DFT results

compound & space group & case & theory & remark & result \\
\hline
ferroelectric orthorhombic HfO₂ & - & Ti_Hf defect, charge +2, spin 1, about C1 symmetry, nucleus: O with 2 Hf at 2.17 to 2.28 Å, 1 Ti at 2.25 Å and 1 O at 2.49 Å, with the most spin & PBEsol on HSE06 geometries & a lower, rearranged state exists; the electron may be partly the host's own & isotropic ¹⁷O hyperfine coupling a -11.6 MHz; axial ¹⁷O hyperfine coupling b (A∥ = a + 2b) -42.1 MHz; quadrupole coupling eQVzz/h of ¹⁷O -8.05 MHz; net spin on the atom (in its Voronoi cell) 0.583 electrons \\
rutile TiO₂ & - & Os_Ti defect, charge +2, spin 1, about C2h symmetry, nucleus: O with 1 Os at 1.90 Å and 2 Ti at 2.07 Å, 1.9 Å from the atom with the most spin, mean of 2 alike & HSE06 & - & isotropic ¹⁷O hyperfine coupling a -0.75 MHz; axial ¹⁷O hyperfine coupling b (A∥ = a + 2b) -5.94 MHz; quadrupole coupling eQVzz/h of ¹⁷O -3.41 MHz; field-gradient asymmetry η 0.51; net spin on the atom (in its Voronoi cell) 0.062 electrons; net p spin on the atom (in its PAW sphere) 0.037 electrons \\
HfZrO₄ & Pc & Sc_Hf defect, polar orthorhombic phase, Hf and Zr in alternate (001) planes, charge +1, spin 1, about C1 symmetry, nucleus: O with 1 Hf at 2.03 Å, 1 Sc at 2.14 Å and 1 Zr at 2.15 Å, 2.65 Å from the atom with the most spin & DD-PBE0 on HSE06 geometries & a lower, rearranged state exists & isotropic ¹⁷O hyperfine coupling a -6.28 MHz; axial ¹⁷O hyperfine coupling b (A∥ = a + 2b) -4.30 MHz; quadrupole coupling eQVzz/h of ¹⁷O -1.29 MHz; net spin on the atom (in its Voronoi cell) 0.081 electrons \\
alpha-Al2O3 & R-3c & Cl on O's site next to F on O's site, charge +1, spin 1/2, about C1 symmetry, nucleus: O with 4 Al at 1.83 to 2.04 Å, 2.04 Å from the atom with the most spin & PBEsol on HSE06 geometries & this charge is never the stable one & isotropic ¹⁷O hyperfine coupling a -126 MHz; axial ¹⁷O hyperfine coupling b (A∥ = a + 2b) -9.38 MHz; quadrupole coupling eQVzz/h of ¹⁷O 3.00 MHz; net spin on the atom (in its Voronoi cell) 0.080 electrons \\